Computed values

DFT-r2SCAN run on Mg₄TiN₄ (Cmcm) finished: net moment = 0.00 μB/atom
r2SCAN+rVV10 run on TiO₂(101) (I4₁/amd) with a RuAl(110) overlayer (remark: this method failed a lab check: work of separation) finished: work of separation = 1.39 J/m²
r2SCAN+rVV10 run on 1T′-MoTe₂ bilayer (remark: this method failed a lab check: work of separation) finished: work of separation = 0.330 J/m²
r2SCAN+rVV10 run on TaAs₂(101̄) with a Sn(101) overlayer, coincidence cell 3 finished: work of separation = 1.09 J/m², shortest distance across = 2.71 Å, contact potential = -1.00 eV
r2SCAN+rVV10 with HSE06 band edges run on P-62m Pd2Si(10-10) on P4mm BaTiO3(110) (remark: this method failed a lab check: a barrier's change between two metals on one substrate) finished: electron barrier = 0.0443 eV, hole barrier = 3.24 eV
DFT-r2SCAN run on ThNiAs₂ (P4/nmm) finished: calculated band gap = 0.00 eV
r2SCAN+rVV10 with HSE06 band edges run on 1L-MoSeTe/1L-MoS₂ (remark: this method failed a lab check: barrier for holes) finished: hole barrier from the lower sheet into the upper = -1.16 eV
r2SCAN+rVV10 with HSE06 band edges run on CuTe(001)/TiO₂(110) (P4₂/mnm) interface (remark: this method failed a lab check: a barrier's change between two metals on one substrate) finished: electron barrier = 0.612 eV, hole barrier = 2.76 eV
r2SCAN+rVV10 with HSE06 band edges run on V₂MoO₈(010)/Ta₃N₅(001) finished: valence offset (film less substrate) = -1.44 eV, conduction offset (film less substrate) = -1.72 eV
HSE06 + SOC run on In₀.₇₅Al₀.₁₈₇₅Ga₀.₀₆₂₅As₀.₇₅Sb₀.₂₅/Ga₀.₈₇₅Al₀.₁₂₅Sb on a (001) GaSb substrate finished: electron barrier from the first layer into the second = 0.691 eV, hole barrier from the first layer into the second = -0.406 eV, calculated first layer's gap = 0.431 eV, calculated second layer's gap = 0.716 eV
r2SCAN with HSE06 band edges run on LaSi₂/GaAs(110) interface (remark: this method failed a lab check: a barrier's change between two contacts on one III–V crystal; this method failed a lab check: a barrier's change between two nitrides or other such compounds on Si or Ge) finished: electron barrier = 0.314 eV, hole barrier = 0.911 eV
r2SCAN+rVV10 with HSE06 band edges run on P42/mnm MgSb2O6(100) on Fd-3m Ge(100) finished: valence offset (film less substrate) = -2.60 eV, conduction offset (film less substrate) = -0.00138 eV